DFT-LDA gives a neutral Se monovacancy (3-fold site) in K2Li2HfSe4 (C2/m) (27-site supercell) a calculated maximum gap around the Fermi energy of 1.566 eV and a calculated energy gap between occupied and unoccupied states of 0.187 eV.